Simulation summary

According to HSE06 on r²SCAN+rVV10 geometries, a free-standing (001) film of 4 cation layers cut from tetragonal (P42/nmc) HfO2 (indexed on a 3.6 × 3.6 × 5.2 Å cell, with 2 × (O replaced by 2 F) on each face per 25 Å² cell) (remark: not checked against measurements; the film left that phase as it relaxed, and what it became depends on the search; the k-mesh can miss a band edge) has an ionisation energy (mean of both faces) of 9.46 eV, an electron affinity E_vac − E_C (avg. of both sides) of 2.98 eV and a theoretical VBM–CBM gap (counting any surface states) of 6.48 eV. At the r²SCAN+rVV10 level, a vacuum-separated ZrO2 (-101) slab containing 12 cation layers and constructed from the monoclinic structure (space group P21/c) (no adsorbates) (remark: the same calculation in HSE06 missed its lab check; the k-mesh can miss a band edge) shows a bulk-referenced ionization potential (average of the two surfaces) of 6.54 eV. At the HSE06 on r²SCAN+rVV10 geometries level, a freestanding Hf0.5Zr0.5O2 membrane with (100) faces and 6 cation layers, derived from the antipolar orthorhombic Pbca polymorph (top and bottom each with 2 NH instead of O per 27 Å² cell, alternating atomic layers of Hf and Zr, (hkl) in the 10.0 × 5.2 × 5.1 Å setting) (remark: this method missed its lab check; sensitive to the arrangement of H; the k-mesh can miss a band edge) shows a bulk-referenced ionization potential (average of the two surfaces) of 6.98 eV.